Calculations on CaCdOTe [P6_3mc] with SG4 yield an elastic constant C13 of 35.71 GPa, an elastic constant C33 of 76.57 GPa, an elastic constant C44 of 23.38 GPa, a polycrystalline Poisson's ratio ν (Hill average) of 0.310, a polycrystalline longitudinal sound velocity of 3.941 km s⁻¹ and an isotropic aggregate VS of 2.069 km s⁻¹.